{"compound": "barium dichloride (BaCl2)", "space_group": "No. 189", "system": "uniaxial [11-20] strain of -1%", "method": "SevenNet-l3i5+D3(BJ) (machine-learned potential)", "lowest optical phonon at the zone centre (negative if imaginary) [cm⁻¹]": 37.43}
{"compound": "TaW2", "space_group": "No. 69", "method": "MACE-MPA-0 (machine-learned potential)", "lowest optical phonon at the zone centre (negative if imaginary) [cm⁻¹]": 116.0}
{"compound": "barium dioxide (BaO2)", "space_group": "No. 139", "system": "at the lattice parameters of SrO2", "method": "MACE-MPA-0 (machine-learned potential)", "lowest optical phonon at the zone centre (negative if imaginary) [cm⁻¹]": 223.3}
{"compound": "Hf2SnO6", "space_group": "No. 164", "method": "PET-MAD-S 1.6+D3(BJ) (machine-learned potential)", "lowest optical phonon at the zone centre (negative if imaginary) [cm⁻¹]": 85.03}
{"compound": "rock-salt NaF", "space_group": "Fm-3m", "system": "-1% uniaxial strain along [110]", "method": "MACE-MPA-0 (machine-learned potential)", "lowest optical phonon at the zone centre (negative if imaginary) [cm⁻¹]": 199.5}
{"compound": "HfTaAlC", "space_group": "No. 164", "method": "PET-MAD-S 1.6 (machine-learned potential)", "lowest optical phonon at the zone centre (negative if imaginary) [cm⁻¹]": 61.64}
{"compound": "ordered Al1.5Ga0.5O3", "space_group": "No. 8", "system": "+1.5% (010) biaxial strain", "method": "GGA-PBE", "lowest optical phonon at the zone centre (negative if imaginary) [cm⁻¹]": 150.9}
{"compound": "GaAl5P3As3", "space_group": "No. 156", "method": "r²SCAN", "lowest optical phonon at the zone centre (negative if imaginary) [cm⁻¹]": 52.08, "mean electronic relative permittivity": 8.144, "long-wavelength refractive index (mean over directions)": 2.854}
{"compound": "α-beryllium dichloride", "method": "LDA", "lowest optical phonon at the zone centre (negative if imaginary) [cm⁻¹]": 84.78}
{"compound": "InGaPSb", "space_group": "No. 25", "system": "+1% (001) biaxial strain", "method": "GGA-PBEsol", "lowest optical phonon at the zone centre (negative if imaginary) [cm⁻¹]": 51.81}
{"compound": "NbVMoSi6", "space_group": "No. 3", "method": "PET-MAD-S 1.6 (machine-learned potential)", "lowest optical phonon at the zone centre (negative if imaginary) [cm⁻¹]": 182.3}
{"compound": "AlB2N2P", "space_group": "No. 8", "method": "PBE+D3(BJ)", "lowest optical phonon at the zone centre (negative if imaginary) [cm⁻¹]": 176.9, "mean electronic relative permittivity": 5.905, "long-wavelength refractive index (mean over directions)": 2.430}
{"compound": "Zn5C2Te", "space_group": "P-62m", "system": "-3% biaxial strain in the (0001) plane", "method": "MACE-MPA-0+D3(BJ) (machine-learned potential)", "lowest optical phonon at the zone centre (negative if imaginary) [cm⁻¹]": 38.99}
{"compound": "Zn2SeTe", "space_group": "P3m1", "system": "at 2 GPa", "method": "PW91", "lowest optical phonon at the zone centre (negative if imaginary) [cm⁻¹]": 45.60}
{"compound": "PbHgSTe", "space_group": "No. 160", "method": "GGA-PBE", "lowest optical phonon at the zone centre (negative if imaginary) [cm⁻¹]": 12.38}
{"compound": "L12 tantalum trialuminide", "system": "at the lattice parameters of TaIr3", "method": "SevenNet-0 (machine-learned potential)", "lowest optical phonon at the zone centre (negative if imaginary) [cm⁻¹]": 173.8}
{"compound": "zinc silicon nitride (ZnSiN2)", "space_group": "No. 156", "system": "+2.25% (0001) biaxial strain", "method": "GGA-PBEsol", "lowest optical phonon at the zone centre (negative if imaginary) [cm⁻¹]": 161.9}
{"compound": "FePtNi6", "space_group": "Pmm2", "method": "MACE-MPA-0 (machine-learned potential)", "lowest optical phonon at the zone centre (negative if imaginary) [cm⁻¹]": 110.2}
{"compound": "Fe4Mn", "space_group": "No. 139", "method": "PET-OMat-S (machine-learned potential)", "lowest optical phonon at the zone centre (negative if imaginary) [cm⁻¹]": 166.3}
{"compound": "w-BN", "space_group": "P63mc", "method": "revPBE+D3", "lowest optical phonon at the zone centre (negative if imaginary) [cm⁻¹]": 485.9}
{"compound": "BaCaZr2O6", "space_group": "No. 121", "method": "GGA-PBEsol", "lowest optical phonon at the zone centre (negative if imaginary) [cm⁻¹]": -117.5, "mean electronic relative permittivity": 4.850, "long-wavelength refractive index (mean over directions)": 2.202, "birefringence (extraordinary less ordinary index)": 0.034}
{"compound": "Sc2AlN3", "space_group": "No. 71", "system": "+3% (001) biaxial strain", "method": "GGA-PBEsol", "lowest optical phonon at the zone centre (negative if imaginary) [cm⁻¹]": -148.4}
{"compound": "ordered Ge0.125Si0.875", "space_group": "No. 38", "system": "pressure: 1.5 GPa", "method": "PET-OMAD-S (machine-learned potential)", "lowest optical phonon at the zone centre (negative if imaginary) [cm⁻¹]": 77.34}
{"compound": "rutile WO2", "space_group": "P42/mnm", "method": "r²SCAN", "lowest optical phonon at the zone centre (negative if imaginary) [cm⁻¹]": 132.2}
{"compound": "chalcopyrite copper gallium selenide", "system": "pressure: 4 GPa", "method": "SevenNet-0 (machine-learned potential)", "lowest optical phonon at the zone centre (negative if imaginary) [cm⁻¹]": 39.85}
{"compound": "FePt2Co", "space_group": "Pmmm", "method": "PET-OMat-S (machine-learned potential)", "lowest optical phonon at the zone centre (negative if imaginary) [cm⁻¹]": 95.96}
{"compound": "CdAlGaTe4", "space_group": "No. 82", "method": "SevenNet-l3i5 (machine-learned potential)", "lowest optical phonon at the zone centre (negative if imaginary) [cm⁻¹]": 48.00}
{"compound": "zirconium(IV) selenide (ZrSe2)", "system": "isolated sheet, +3% in-plane uniaxial strain perpendicular to the shortest lattice vector", "method": "PET-MAD-S 1.6+D3(BJ) (machine-learned potential)", "lowest optical phonon at the zone centre (negative if imaginary) [cm⁻¹]": 110.0}
{"compound": "Ba3ZnP2S", "space_group": "No. 123", "method": "PBE+D3(BJ)", "lowest optical phonon at the zone centre (negative if imaginary) [cm⁻¹]": 24.14}
{"compound": "Li2NbSe2", "space_group": "No. 115", "method": "GGA-PBEsol", "lowest optical phonon at the zone centre (negative if imaginary) [cm⁻¹]": 37.80}
{"compound": "CdZnW2O8", "space_group": "No. 3", "method": "MACE-MPA-0 (machine-learned potential)", "lowest optical phonon at the zone centre (negative if imaginary) [cm⁻¹]": 77.94}
{"compound": "GeZrSi2O8", "space_group": "No. 82", "method": "MACE-MPA-0 (machine-learned potential)", "lowest optical phonon at the zone centre (negative if imaginary) [cm⁻¹]": -51.64}